Calculations on Pb3Sn2S2Te3 (space group No. 8) with PBEsol yield a lowest optical phonon at the zone centre (negative if imaginary) of 28.86 cm⁻¹.